- La2NSeF in C2/m: PET-MAD-S 1.6 (machine-learned potential) ΔH_f -2.74 eV/atom